Within TPSS, TaNb2HfO8 (space group Pmmm, orthorhombic) (remark: doubtful: it includes the strain energy of another functional's geometry) is found to have a mixing energy relative to Nb3HfO8 and Ta3HfO8 in the Pmmm structure of -1.871 meV atom⁻¹.